Calculated properties

La₅Bi₄Se (space group Immm, No. 71) by r²SCAN+rVV10 → states at the Fermi level per eV per atom of its element (La 5d) 0.44, states at the Fermi level per eV per atom of its element (La 4f) 0.068, states at the Fermi level per eV per atom of its element (Bi 6s) 0.002, states at the Fermi level per eV per atom of its element (Bi 6p) 0.086, states at the Fermi level per eV per atom of its element (Se 4p) 0.030
TaPtGe (space group Pnma, No. 62) by r²SCAN → states at the Fermi level per eV per atom of its element (Ta 5d) 0.80, states at the Fermi level per eV per atom of its element (Pt 5d) 0.33, states at the Fermi level per eV per atom of its element (Ge 4s) 0.010, states at the Fermi level per eV per atom of its element (Ge 4p) 0.16
LaYIr₄Si₄ (space group P4/mmm, No. 123) by r²SCAN → states at the Fermi level per eV per atom of its element (La 5d) 0.53, states at the Fermi level per eV per atom of its element (La 4f) 0.086, states at the Fermi level per eV per atom of its element (Y 4d) 0.55, states at the Fermi level per eV per atom of its element (Ir 5d) 0.27, states at the Fermi level per eV per atom of its element (Si 3p) 0.18
Ni₃Sn₅Sb (space group P2/m, No. 10) by r²SCAN → states at the Fermi level per eV per atom of its element (Ni 3d) 0.27, states at the Fermi level per eV per atom of its element (Sn 5s) 0.055, states at the Fermi level per eV per atom of its element (Sn 5p) 0.40, states at the Fermi level per eV per atom of its element (Sb 5s) 0.045, states at the Fermi level per eV per atom of its element (Sb 5p) 0.40
Ce₂CuGe₆ (space group Amm2, No. 38) by r²SCAN → states at the Fermi level per eV per atom of its element (Ce 5d) 0.35, states at the Fermi level per eV per atom of its element (Ce 4f) 1.07, states at the Fermi level per eV per atom of its element (Cu 3d) 0.072, states at the Fermi level per eV per atom of its element (Ge 4s) 0.028, states at the Fermi level per eV per atom of its element (Ge 4p) 0.21
SrHf₄S₈ (space group R3̄m, No. 166) by r²SCAN → states at the Fermi level per eV per atom of its element (Sr 4d) 0.15, states at the Fermi level per eV per atom of its element (Hf 5d) 0.75, states at the Fermi level per eV per atom of its element (S 3p) 0.089
LaZnNiFeO6 (space group Cm) by r²SCAN+U → states at the Fermi level per eV per atom of its element (La 5d) 0.002, states at the Fermi level per eV per atom of its element (La 4f) 0.002, states at the Fermi level per eV per atom of its element (Zn 3d) 0.002, states at the Fermi level per eV per atom of its element (Ni 3d) 0.039, states at the Fermi level per eV per atom of its element (Fe 3d) 0.063, states at the Fermi level per eV per atom of its element (O 2p) 0.046
ScRuSb (space group Pnma, No. 62) by r²SCAN → states at the Fermi level per eV per atom of its element (Sc 3d) 0.22, states at the Fermi level per eV per atom of its element (Ru 4d) 0.26, states at the Fermi level per eV per atom of its element (Sb 5s) 0.005, states at the Fermi level per eV per atom of its element (Sb 5p) 0.093
HfRh2P2 (space group P-3m1) by r²SCAN → states at the Fermi level per eV per atom of its element (Hf 5d) 0.43, states at the Fermi level per eV per atom of its element (Rh 4d) 0.46, states at the Fermi level per eV per atom of its element (P 3p) 0.22
Y₂Mn₂Ge₂C (space group C2/m, No. 12) by r²SCAN → states at the Fermi level per eV per atom of its element (Y 4d) 0.39, states at the Fermi level per eV per atom of its element (Mn 3d) 0.63, states at the Fermi level per eV per atom of its element (Ge 4s) 0.015, states at the Fermi level per eV per atom of its element (Ge 4p) 0.26, states at the Fermi level per eV per atom of its element (C 2p) 0.092
InSn₂Bi (space group P4/mmm, No. 123) by r²SCAN+rVV10 → states at the Fermi level per eV per atom of its element (In 5s) 0.14, states at the Fermi level per eV per atom of its element (In 5p) 0.32, states at the Fermi level per eV per atom of its element (Sn 5s) 0.077, states at the Fermi level per eV per atom of its element (Sn 5p) 0.46, states at the Fermi level per eV per atom of its element (Bi 6s) 0.031, states at the Fermi level per eV per atom of its element (Bi 6p) 0.52
Ag₃PdF₈ (space group C222, No. 21) by r²SCAN → states at the Fermi level per eV per atom of its element (Ag 4d) 1.16, states at the Fermi level per eV per atom of its element (Pd 4d) 0.12, states at the Fermi level per eV per atom of its element (F 2p) 0.23